DFT results

compound  space group  case  functional  remark  net magnetization [μB per atom]
rhombohedral Ga1 Mg2 Ni1 O6  No. 146  -  DFT-PBEsol  -  0.10
trigonal Mg1 Mn1 O6 Te1  No. 149  at a pressure of 6 GPa  DFT (LDA)  not the ground state  0.33
monoclinic Ca2 O6 Ru1 Sb1  No. 12  using the Ca2RuBiO6 cell parameters  DFT-r2SCAN  -  0.10
tetragonal Ag3 Ni1  No. 129  using the NiPt3 cell parameters  DFT-PBEsol  -  0.10